Computed values

DFT-PBEsol predicts that the (010) surface of Ti2Te3 (space group C2/m) (7.5 Å film) (remark: doubtful: the gap is so narrow that the bands may be crossed or inverted) has a calculated minimum direct energy gap of 0.074 eV.

HISS+SOC gives the (11-20) Sc₄C₂SSe surface (space group #187) (8.6 Å film) a calculated minimum direct energy gap of 1.296 eV.

DFT-HSE06 gives the (11-20) Bi₂AcLi₂Rb surface (space group #164) (4.9 Å film) a calculated minimum direct energy gap of 1.150 eV.

optPBE-vdW predicts that MgBa₂F₆ (space group #139) has a calculated minimum direct energy gap of 7.211 eV.

DFT-HSE06 predicts that the (0001) SnInBr₃ surface (space group #148) (14.2 Å film) has a calculated minimum direct energy gap of 2.997 eV.

WC predicts that the (010) HgAg₂SiS₃Se surface (space group #8) (7.9 Å film) has a calculated minimum direct energy gap of 1.624 eV.

DFT-HSE06 predicts that TlSe-type GaInTe₂ has a calculated minimum direct energy gap of 0.229 eV.

DFT-HSE06 gives the (110) ZnMgTe₂ surface (space group #122) (11.1 Å film) a calculated minimum direct energy gap of 2.942 eV.

HSE12+SOC gives the (11-20) IrKS₂ surface (space group #164) (3.7 Å film) a calculated minimum direct energy gap of 1.163 eV.

DFT-r2SCAN predicts that the (010) PtBa₆As₂ surface (space group #12) (4.6 Å film) (remark: doubtful: the gap is so narrow that the bands may be crossed or inverted) has a calculated minimum direct energy gap of 0.137 eV.

DFT-r2SCAN predicts that the (001) sodium borohydride surface (space group #137) (11.6 Å film) has a calculated minimum direct energy gap of 6.595 eV.

HISS+SOC gives Hg₂CdS₃ (space group #9) a calculated minimum direct energy gap of 1.341 eV.